DFT results

crystal & theory & conduction-band offset (In$_{0.5625}$Al$_{0.4375}$As$_{0.5}$P$_{0.5}$ minus In$_{0.4375}$Al$_{0.5625}$As$_{0.8125}$P$_{0.1875}$) [eV] & valence-band offset (In$_{0.4375}$Al$_{0.5625}$As$_{0.8125}$P$_{0.1875}$ minus In$_{0.5625}$Al$_{0.4375}$As$_{0.5}$P$_{0.5}$) [eV] & theoretical band gap E$_{g}$ of In$_{0.4375}$Al$_{0.5625}$As$_{0.8125}$P$_{0.1875}$ [eV] & theoretical band gap E$_{g}$ of In$_{0.5625}$Al$_{0.4375}$As$_{0.5}$P$_{0.5}$ [eV] \\
\hline
In0.4375Al0.5625As0.8125P0.1875/In0.5625Al0.4375As0.5P0.5 on InP(001) & HSE06 + spin-orbit coupling & -0.020 & 0.067 & 1.629 & 1.675 \\